formula & symmetry & system & functional & remark & average electron effective mass [m0] \\
\hline
ordered In0.25Ga0.25Al0.5N & P-6m2, no. 187 & at 2 GPa & r2SCAN+D3(BJ)-ATM+SOC & - & 0.20 \\
ordered InSe0.5S0.5 & P-6m2, no. 187 & +1.6% biaxial strain in the (0001) plane & PBE+D3(BJ) & doubtful: the gap is so narrow that the bands may be inverted & 0.07 \\
LiBS2 & P3m1, no. 156 & - & PBEsol & doubtful: the k-points may have missed a band edge, or a crossing of bands & 0.40 \\
CsLuC2O6 & C2/c, no. 15 & +2% uniaxial strain along [100] & r²SCAN & - & 1.05 \\
In2AlAs3 & Pm, no. 6 & - & MS2 & - & 0.05 \\
YSc2B3N6 & C2 & - & LDA & - & 0.84 \\
Pb3ZrO5 & I4/mcm & - & WC & - & 0.87 \\
TaVO5 & P2_1/m, no. 11 & at 3 GPa & r²SCAN & doubtful & 3.52 \\
ordered Sn0.125Si0.375Ge0.5 & P-4m2, no. 115 & +1.6% uniaxial strain along [001] & PBE & doubtful: the gap is so narrow that the bands may be inverted & 0.14 \\
B6P3AsSb2 & Pm & - & revPBE & - & 0.30 \\
Al3As2Sb & Imm2, no. 44 & +2.25% shear strain between [100] and [001] & PBE & - & 0.34 \\
SnCdSe2 & - & sheet & PBEsol & - & 0.31 \\